First-principles data

| compound | symmetry | case | functional | remark | result |
|---|---|---|---|---|---|
| LaCo2Al | R-3m | on the lattice of LaPd2Al | rSCAN | - | mean density of states in a window of roughly ±0.2 eV centred on E$_{F}$ 0.696 states/eV per atom; mean Fermi velocity ⟨v$_{F}$⟩ 3.342 10⁵ m/s; spin polarisation in the vicinity of the Fermi level -15.01 %; largest local magnetic moment (spin contribution) 1.656 μB |
| CaLaAsSe | R3m, no. 160 | - | r²SCAN | - | formation energy from the elements -2.0 eV per atom |
| L12 Ni$_{3}$In | - | +1.2% uniaxial strain parallel to [001] | WC | - | magnetic moment per atom 0.2 μ_B/atom |
| Li4Al4SiGe3 | P-43m | - | PBE0 | doubtful: it includes the strain energy of another functional's geometry | LiAlGe–LiAlSi mixing energy (F$\bar{4}$3m endmembers as reference) 0.081 meV atom⁻¹ |
| Ga$_{2}$SiTe | I$\bar{4}$2d, no. 122 | - | r²SCAN | without LO-TO splitting | highest optical phonon frequency at Γ 407 cm⁻¹ |
| ordered Li$_{0.5}$Na$_{0.5}$AgI$_{2}$ | I$\bar{4}$2m, no. 121 | - | GW (G0W0@PBEsol) | - | calculated E$_{gap}$ 3.9 eV |
| intermetallic MgAgPdZn | F$\bar{4}$3m, no. 216 | at the lattice parameters of MgRhPdZn | PBEsol | - | mean density of states in a window of roughly ±0.2 eV centred on E$_{F}$ 0.304 states/eV per atom; mean Fermi velocity ⟨v$_{F}$⟩ 11.29 10⁵ m/s; ħω_p (directional average) 8.812 eV; ρ × λ (directional average) 7.552 10⁻¹⁶ Ω m² |
| Ca$_{2}$ZnNSb | P4/mmm, no. 123 | - | optB86b-vdW | - | mean density of states in a window of roughly ±0.2 eV centred on E$_{F}$ 0.106 states/eV per atom |
| intermetallic Au$_{2}$Ag$_{8}$InSn | Cm, no. 8 | - | PBEsol | - | crystallographic density D$_{x}$ 11.70 g/cc; average nearest-neighbor distance 2.856 Å; lattice parameter β (conventional cell) 101.5 °; mean bond length at the Sn site for 12-fold coordination 2.941 Å; mean bond length at the In site for 12-fold coordination 2.936 Å |
| WC-type HfS | - | - | r²SCAN | - | V/N 17 Å^3/atom |
| NaRbTeSe | P3m1 | - | PET-OMAD-S (machine-learned potential) | without LO-TO splitting | highest optical phonon frequency at Γ 131 cm⁻¹ |
| lanthanum nickel arsenide LaNiAs | P6$_{3}$/mmc, no. 194 | - | OFR2 | - | mean density of states in a window of roughly ±0.2 eV centred on E$_{F}$ 0.404 states/eV per atom |